Q: What does r²SCAN give for F occupying the oxygen site in underdense a-InGaZnO4 (ρ = 5.53 g cm⁻³) (nearest neighbors of the original O atom: Ga (1.86 Å), Zn (1.94 Å), In (2.32 Å), In (2.40 Å), E_F = E_C, vs. ½F2 and ½O2) (remark: a learned potential made the glass; not checked against measurements; one site in one model)?
A: The formation energy (charge +1) is -1.00 eV.

Task: estimate the RPBE//rev-vdW-DF2 result for MoHCp2 adsorbed on Mo(110) (remark: the same calculation in rev-vdW-DF2 missed its lab check).
Answer: formation energy (against Mo(s), CH4(g) and H2(g)) 11.15 eV

Q: What does optB88-vdW//rev-vdW-DF2 give for the NHN/Ru(10-15) adsorption system (remark: the same calculation in rev-vdW-DF2 missed its lab check)?
A: The formation energy (against NH3(g) and H2(g)) is 0.26 eV.